Computed values

AlFI<sub>2</sub> adsorbed on the Al-terminated Al<sub>3</sub>Ti(110) surface / rev-vdW-DF2 / smallest bond length between Al of the adsorbate and Ti of the surface: 2.68 angstrom / minimum Al(ads)-Al(surf) bond distance: 2.76 angstrom / smallest bond length between F of the adsorbate and Al of the surface: 1.89 angstrom / smallest bond length between I of the adsorbate and Al of the surface: 2.88 angstrom / d(Al–F) in the adsorbate: 1.87 angstrom / longest aluminum-iodine bond length in the adsorbate: 2.70 angstrom